{"compound": "dissociation of adsorbed Al(C2H5)3 into adsorbed Al(C2H5)2 and C2H5 on the Al/Ir-terminated IrAl(110) surface already bearing 3.9 C2H5 per nm²", "system": "1.02 nm² cell", "method": "harmonic transition-state theory on RPBE//rev-vdW-DF2", "remark": "may be too fast, as any rise to the separated fragments isn't counted", "log10 of the reaction probability per collision from the gas (300 °C, if the layer doesn't block it)": -22.9}
{"compound": "hydroxylated (0001) surface of α-Al2O3 at a bridging OH coverage of 15.3 nm⁻²", "system": "band of the O-H stretch of hydrogen-bonded OH bonded to two Al (the higher in wavenumber of 2 such; one mode per cell) at the reacting site after the step O-SiMe3* + AlMe3 → O-AlMe2* + SiMe4 (earlier: SiMe3(NMe2) binds at O-H and loses NMe2 as HNMe2), 1.4 nm² cell", "method": "r2SCAN+rVV10", "remark": "such values missed their lab check in r2SCAN+rVV10; the product may have lower forms; rough for a hydrogen-bonded group", "anharmonic wavenumber (Morse estimate) [cm-1]": 3641}
{"compound": "free monolayer of h-BN", "system": "recoil ejection of B from the surface, kick 25° from the outward normal at a random open azimuth to the B atom, which has 3 B-N bonds to the surface and is outermost, 4.06 nm² cell at 0 K", "method": "r2SCAN", "remark": "on a coarse k-mesh that may miss the band edges", "calculated band gap of the slab (before the kick) [eV]": 5.43}
{"compound": "gold", "space_group": "Fm-3m, #225", "system": "substitutional Hf on the Au site at the 1/2⟨110⟩ 60° dislocation, Burgers vector 1/2⟨110⟩, line along ⟨110⟩, glide plane (111), one defect per 8.7 Å of line", "method": "RPBE on PBEsol geometries", "remark": "the same calculation in r2SCAN missed its lab check in other metals; only the best place tried, as it's hardly bound or is repelled", "binding energy to the dislocation (positive if they attract) [eV]": -0.05}